Computed values

Formula  Space group  Case  Method  Remark  Migration barrier (in all three dimensions) [eV]  Top of the highest hop in which the guest moves (above the lowest guest-vacancy pair) [eV]
RuSi  Pm-3m  Cu migration by the vacancy mechanism, on Ru's site, paired with a vacancy of Ru  DFT-r2SCAN  not checked against measurements; an upper bound; activation energies built on it missed their lab check  3.72  1.91